First-principles data

When rearranged bare C54-TiSi2(001) carrying 23.0 adsorbed O per nm² (1.57 nm² supercell) is calculated with r2SCAN+rVV10 (remark: a rebuilt layer, which a real surface needn't reach), the total number of ruptured back bonds in the cell is 67.